First-principles data

crystal; symmetry; theory; remark; CBM effective mass [mₑ]
Sr₂SH₂; #164; r2SCAN; -; 0.61
InSbSSe₂; #156; LDA; -; 0.18
ZrSn2S4Se2; Cm; GLLB-SC; -; 0.63
LuAgF₄; #123; r2SCAN; -; 0.54
Ti₂N₂O; #36; OFR2; -; 0.94
SrLa₂TiO₆; #148; PBEsol+U; doubtful; 1.86
CaPbTe₂; #123; r2SCAN; -; 0.15
Te₂AsPSe; #12; PBEsol; doubtful: the gap is so narrow that the bands may be inverted; 0.09
Ca3Sc4O9; R-3; EV93; doubtful; 1.48
MgTiRhTl; #216; LDA; -; 1.26
NaPbCl₃; #6; r2SCAN; -; 0.74
RbVOBr3Cl; P1; HSE06; doubtful; 4.01
LiInS₂; #115; PBEsol; -; 0.22
Bi₃SbS₄Br₄; #1; HSE06+D3(BJ); -; 0.30
MgPb3S4; P3m1; LDA; -; 0.48
Y₃Sc₂Ga₂N₇; #166; PBEsol; -; 0.31
CaMg₃C₈; #71; MGGAC; -; 0.46
HgCd₄SSe₄; #44; r2SCAN; -; 0.08
Mg₂Hg₃S₄Te; #160; HSE06; -; 0.12
YAlF₆; #225; r2SCAN; -; 0.62
Al₃PAs₂; #44; r2SCAN; doubtful; 0.32
ScAgSe₂; #113; PBEsol; -; 0.71
BaYS2F; P4/mmm; AM05; -; 0.35
Y₂AlInI₈; #2; r2SCAN+rVV10; doubtful; 0.90